- gas-phase dissociation Hf(CF3)(NMe2)3 → Hf(NMe2)3 + CF3: PBE0-D3(BJ)//ωB97X-D3(BJ) (remark: not checked against measurements) ΔE_diss(0 K) 3.56 eV
- gas-phase dissociation Se(NH2)(OtBu) → Se(NH2) + OtBu: ωB97M-V//ωB97X-D3(BJ) (remark: not checked against measurements) ΔE_diss(0 K) 2.25 eV